* 4H-SiC, silver-on-silicon substitution (Ag_Si), 4H polytype, hexagonal silicon site, q = -1, 2 unpaired spins, without phonon-carrier scattering, defect density 1e20 cm⁻³, orientation-averaged: r2SCAN + T-matrix and Boltzmann transport (remark: this method missed its lab check on dopants that give free carriers; the defect's scattering is probably a little low; leaves out scattering by the defect's spin or reorientation; may not be converged in the phonon mesh; rough, as its electronic state depends on the k-points; the force constants are rough; sensitive to a small gap between the defect's levels) lattice thermal conductivity at 300 K with defect scattering from force-constant changes only 132 W/mK
* Cd-substituted BAs (F-43m, B-site dopant fraction 3.12%, dopant concentration 1.1×10²¹ cm⁻³), neutral dopants in a periodic supercell, undoped r2SCAN lattice parameters, without SOC: r2SCAN (remark: the same calculation in HSE06 missed its lab check; the mass is rough, as the band is strongly mixed) free-hole optical mass m_opt 0.389 mₑ, Drude plasma frequency 2.01 eV
* hydrogen-passivated germanium (110) surface outside the reaction site, reaction B(CH3)3(g) → B(CH3)2* + CH3* (dissociative adsorption) at two bonded surface atoms (bare Ge and bare Ge), slab model with a 1.36 nm² lateral cell: r2SCAN+rVV10 d(B–Ge) at the TS (bond formed) 2.38 Å, d(C–Ge) at the TS (bond formed) 2.16 Å, transition-state interatomic distance of the B–C bond broken in the reaction 1.98 Å, lower bound on the size of the imaginary frequency along the reaction coordinate at the TS 293 cm^-1
* diffusion of the substitutional Ag–V_Ru complex along the [1-10]-axis Σ3 (112) symmetric tilt grain boundary of RuAl (CsCl type): r2SCAN (remark: not checked against measurements) diffusion barrier along [1-10] 2.53 eV
* beta-Ga2O3 (C2/m), Ca on Ga's site next to Cl on O's site, charge +1, spin 1/2, on the O site with 3 Ga at a mean 1.91 Å and the Ga site with 6 O at a mean 2.00 Å, about C1 symmetry, nucleus: Ca with 5 O at 2.11 to 2.36 Å and 1 Cl at 2.55 Å, part of the defect, 2.36 Å from the atom with the most spin: PBEsol on HSE06 geometries (remark: the sign means little, as η is near 1) CQ(⁴³Ca) -3.84 MHz
* amorphous oxide with a metal composition of In:Ga:Zn = 2:1:2, In atom (bonded to 6 O; 3.70 Å from the defect) at an O vacancy with one H 2.1 Å away (charge -1; as H on metal; the missing O was bonded to 3 In and 1 Zn; the metals nearest to the vacant site are Zn at 1.7 Å, In at 1.7 Å, In at 2.1 Å, In at 2.6 Å and Zn at 3.6 Å): HSE06 on r2SCAN geometries (remark: such values missed their lab check, which had only other elements; a learned potential made the glass; it may ionize in a larger cell; metals trap two of the electrons, and in HSE06 such forms are almost never as stable as charge +1) indium-115 quadrupolar coupling C_Q 201 MHz
* LiF(100), ligand transfer F* + AlH(CH3)2 → H* + AlF(CH3)2, which hands H to a top Li atom (originally bonded to 5 F), periodic surface cell, 1.18 nm² in area: RPBE//r2SCAN+rVV10 (remark: not checked against measurements; the ligand ends on another atom) overall reaction energy, separated reactants to separated products 0.59 eV
* gas-phase dissociation W(NtBu)(NMe2)⁺ → W(NtBu) + NMe2⁺ (rearranged): ωB97M-V//ωB97X-D3(BJ) (remark: not checked against measurements; a ground state's spin is unsure; spin-contaminated) fragmentation energy at 0 K 2.97 eV
* GaN, arsenic-iron pair (As_N–Fe_Ga), charge 0, spin 5/2, about C3v symmetry, nucleus: Ga with 4 N at 1.93 to 1.97 Å, 2.89 Å from the atom with the most spin, mean of 3 alike: DD-PBE0 on HSE06 geometries e²qQ/h for ⁶⁹Ga -7.85 MHz, net unpaired spin inside the atomic Voronoi polyhedron 0.007 electrons
* RhSi (Pnma, #62), platinum-on-silicon substitution (Pt_Si): PBEsol on r2SCAN geometries (remark: not checked against measurements) heat of solution of platinum (references: bulk Pt and bulk Si) 3.17 eV
* pre-reaction complex of the gas-phase insertion PtCl2(CO)2 + GeH2 → Pt(GeH2Cl)Cl(CO)2, spin-zero state: ωB97M-V//ωB97X-D3(BJ) (remark: not checked against measurements) ΔH(298 K) relative to separated reactants -60.8 kJ mol⁻¹
* reaction Ru(cod)(CO)3* → Ru(CO)3* + cod* on Ru(0001) precovered with 1.3 cod per nm², 1.59 nm² cell, cod: 1,5-cyclooctadiene: harmonic transition-state theory on optB88-vdW//rev-vdW-DF2 (remark: the same calculation in rev-vdW-DF2 missed its lab check on clean surfaces' barriers; an adsorbed state may be short-lived; only an estimate, as no saddle converged; may be too fast, as any rise to the separated fragments isn't counted) log10 of the forward rate constant in s⁻¹ at 200 °C -13.6, log10 of the forward rate constant in s⁻¹ at 300 °C -8.4, log10 of the forward rate constant in s⁻¹ at 400 °C -4.7
* (0001)-oriented β-Si3N4 with 6.0 NH2 and 6.0 NH surface species per nm², band of the rock of NH2 bonded to Hf (one mode per cell) at the reacting site before the step N-HfCl(NH2)2* + NH3 → N-Hf(NH2)3* + HCl (earlier: HfCl4 binds at N-H and loses Cl as HCl, then NH3 replaces the grafted group's Cl with NH2, releasing HCl (twice)), computational cell 1.5 nm² in area: rev-vdW-DF2 (remark: not checked against measurements; less sure, as it couples to atoms that were held) IR intensity per cell from the dynamic dipole normal to the surface 8.8 km/mol
* Co atom at the coherent Ir/Ru interface with Ir(111) ∥ Ru(0001), occupying the Ir lattice site 1.1 Å from the boundary plane, 0.77 nm² of interface per impurity atom, 1:1 surface cell coincidence, in-plane misorientation 0°, Ru slab strained by 0.5% and 0.5%: r2SCAN (remark: not checked against measurements; an idealized interface, with no sites tried inside the Ru) energy of the segregated solute minus that of the solute on a substitutional site in bulk Ir 0.32 eV
* amorphous SiO2 with 4.1 OH per nm², O atom (in C12H28HfO4; bonded to C and Hf, and to Si of the surface) of reacted Hf(OiPr)4 (split into C9H21HfO3 (on O) and C3H7O (on Si)), coverage 0.34 per nm²: HSE06 ΔSCF on r2SCAN+rVV10 geometries (remark: not checked against measurements; one small patch, and a learned potential made the glass; the surface is metastable, as it has a lower form; other products may be lower) core-level O 1s binding-energy shift (relative to O bonded to C and Hf in gaseous Hf(OiPr)4) 1.69 eV
* La_Hf substitutional defect in the TiN(001)/m-HfO2(010)/TiN(001) heterostructure with 3.7 O/nm² in excess, interface #1, 8.4 Å from the electrode's outermost atomic layer, in the monoclinic phase of HfO2, CN = 7 (O), 9.4×10¹³/cm²: r2SCAN (remark: one site in one model) defect charge state q at the Fermi level of the electrode -1 e, Bader electron transfer from the defect to the electrode -0.40, net atomic charge of La from Bader analysis 2.14 e, La–O bond length, the shortest bond of the La atom 2.240 Å
* surface reaction SiH3N(CH3)2(ads) → SiH2N(CH3)2(ads) + H(ads) on Co/Si-terminated CoSi(100) initially covered with 8.5 Cl adatoms per nm², slab area 1.17 × 10⁻¹⁴ cm² per cell: rev-vdW-DF2 (remark: this method missed its lab check on clean surfaces' barriers; the surface itself rearranges; the layer rearranges into a higher form than its reference, and a lower one may exist; it binds differently on the clean surface) ETS(covered) − ETS(clean), both relative to the gas phase 2.26 eV
* Cu(CF3C(O)CC(CF3)O) adsorbed on Al/Cu-terminated θ-CuAl2(101): rev-vdW-DF2 (remark: this method missed its lab check) formation energy w.r.t. Cu(s) + H2O(g) + CH4(g) + HF(g) + H2(g) 8.43 eV
* Al2O3(1-102) (α phase, clean surface), S atom (in SH; bonded to H, and to Al of the surface; accepting an H bond from O) of reacted H2S (split into SH (on Al) and H (on O)), surface concentration Γ = 0.82 nm⁻²: r2SCAN on r2SCAN+rVV10 geometries (remark: other products may be lower) Bader charge on S in the ground state -0.64 e, Bader charge on core-ionised S, counting the hole's positive charge -0.35 e, Bader electron gain ΔN of the adsorbate in response to core ionization (overestimates the transferred charge) 0.21
* gaseous Ti(SiH3)(NMe2)3, name: tris(dimethylamido)(silyl)titanium: binary-encounter-Bethe (BEB) theory on G0W0 levels//ωB97X-D3(BJ) (remark: not checked against measurements) total ionization cross section at an incident electron energy of 70 eV 35.6 Å², total ionization cross section at an incident electron energy of 100 eV 34.3 Å², total ionization cross section at an incident electron energy of 200 eV 26.8 Å², total ionization cross section at an incident electron energy of 500 eV 15.6 Å², total ionization cross section at an incident electron energy of 1000 eV 9.41 Å²
* InAl3P4 (P-43m, #215), gold-on-indium substitution (Au_In), alloy with an ordered atomic arrangement: r2SCAN (remark: this charge state isn't settled) gold Bader net charge at a total defect charge of 0 -0.14 e
* AlN, magnesium-vacancy pair (Mg_Al–V_N), charge +1, spin 1/2, about Cs symmetry, nucleus: Al with 3 N at 1.83 to 1.85 Å, with the most spin, mean of 2 alike: r2SCAN on HSE06 geometries (remark: the isotropic part lacks core polarization) a_iso(²⁷Al) 73.1 MHz, ²⁷Al anisotropic hyperfine constant b (A∥ = a + 2b) 13.5 MHz
* non-crystalline In-Zn oxide of metal composition In:Zn = 2:1, O atom (neighbours In at 2.14 Å (which has 5 O), In at 2.19 Å (5 O), In at 2.31 Å (4 O), In at 2.54 Å (6 O); 2.1 Å from the defect) at an O vacancy (charge 0; the missing O was bonded to 3 In; nearest metals In at 1.9 Å, In at 2.0 Å, In at 2.5 Å, Zn at 3.0 Å and Zn at 3.1 Å), spectrum broadened by 1 eV, photon energies calibrated using the experimental ZnO peak: r2SCAN with a full core hole (remark: such values missed their lab check; a learned potential made the glass) rising-edge energy at 0.25 Mb in the O K-edge absorption spectrum 530.83 eV, E_centroid (O K-edge XAS, 528–548 eV) 537.86 eV, 1st peak energy in O K-XANES (of 3 peaks) 532.4 eV, O K-edge XAS peak position (peak 2 of 3) 537.5 eV, photon energy at the 3rd of 3 O K-edge absorption maxima 543.3 eV
* hydrogenated amorphous silicon carbide (a-SiC:H, 42 at.% H, Si40C44H60 cell), reaction Si-C + H2S → Si-SH + H-C of one molecule with one Si-C bond, min. found across such bonds: PBE0-D3(BJ) on r2SCAN+rVV10 geometries (remark: the same calculation in r2SCAN+rVV10 missed its lab check on reaction energies; the glass is a bond-switching model) ΔEr with respect to the isolated gas molecule and the empty glass host (exothermic if < 0) -1.21 eV
* the gas-phase dissociative ionization e⁻ + W(NtBu)2(NMe2) → W(NtBu)2 + NMe2⁺ (rearranged) + 2 e⁻: r2SCAN-D4//ωB97X-D3(BJ) (remark: not checked against measurements) thermochemical threshold at 0 K 9.86 eV
* Si, bismuth-selenium pair (Bi_Si–Se_Si), ground-state structure at each charge state q: HSE06 shift of the defect formation energy on -1.5% hydrostatic volume change, q = +1, Fermi level pinned at the valence band maximum 167 meV, shift of the defect formation energy on +1.5% hydrostatic volume change, q = +1, Fermi level pinned at the valence band maximum -166 meV, strain-induced change in formation energy of the defect in charge state +1 with the Fermi level at the valence band maximum, most favourable orientation, (001) biaxial strain of -2% 347 meV, strain-induced change in formation energy of the defect in charge state +1 with the Fermi level at the valence band maximum, most favourable orientation, (001) biaxial strain of +2% -135 meV, E_form(ε = -1%) − E_form(ε = 0), uniaxial σ ∥ [110], q = +1, EF = EV, lowest-energy orientation 102 meV, E_form(ε = +1%) − E_form(ε = 0), uniaxial σ ∥ [110], q = +1, EF = EV, lowest-energy orientation -64 meV
* non-crystalline Ga-Zn oxide of metal composition Ga:Zn = 2:1, O atom (bonded to 2 Ga and 1 Zn; 3.71 Å from the defect) at interstitial H (charge -1; as a hydroxyl; nearest metals Zn at 2.3 Å, Ga at 2.5 Å, Ga at 3.1 Å, Zn at 3.4 Å and Ga at 3.4 Å): r2SCAN (remark: such values missed their lab check; a learned potential made the glass; metals trap two of the electrons) C_Q(¹⁷O) 5.16 MHz, EFG asymmetry parameter η 0.64
* SiCH3* → CH3* + Si* step on a η2-CuAl(001) slab with Al/Cu termination, Miller indices referred to axes b < c < a: rev-vdW-DF2 (remark: not checked against measurements) reaction energy with each species adsorbed separately -0.18 eV
* F transfer to the surface (WF6* → WF5* + F*) on the Si-terminated (112) slab of tetragonal WSi2 with a preadsorbed Cl layer of 6.4 atoms nm⁻², slab area 1.24 × 10⁻¹⁴ cm² per cell: harmonic transition-state theory on RPBE//rev-vdW-DF2 (remark: the layer has a lower arrangement that the search missed; the surface itself rearranges; may include a further rebuilding of the surface; may be too fast, as any rise to the separated fragments isn't counted) log10 of the reactive sticking probability at 300 °C, assuming no blocking by the layer -11.3
* the gas-phase ligand exchange InF3 + SiCl(CH3)3 → InClF2 + SiF(CH3)3: ωB97M-V//ωB97X-D3(BJ) (remark: not checked against measurements) enthalpy change from reactants to products at 298 K -100.4 kJ mol⁻¹, ΔrG(100 °C, 1 bar) -103.4 kJ mol⁻¹, ΔrG(200 °C, 1 bar) -104.1 kJ mol⁻¹, ΔrG(300 °C, 1 bar) -104.7 kJ mol⁻¹, ΔrG(400 °C, 1 bar) -105.3 kJ mol⁻¹
* m-ZrO2, hafnium-silicon pair (Hf_Zr–Si_Zr), charge 0, C1 symmetry, local vibrational mode: the 3rd highest of 3: r2SCAN (remark: its lab check passed, but had no case like this; the structure may be metastable in r2SCAN; may lie within the host's longitudinal optical band) change in harmonic wavenumber when the defect's silicon-28 atom is replaced by silicon-30 -9.6 cm^-1
* ZrN (Fm-3m), Fe migration by the vacancy mechanism, on N's site, paired with a vacancy of N: r2SCAN (remark: not checked against measurements; activation energies built on it missed their lab check) migration barrier in all three dimensions 2.81 eV, highest saddle-point energy for solute jumps, relative to the most stable solute–vacancy pair 2.12 eV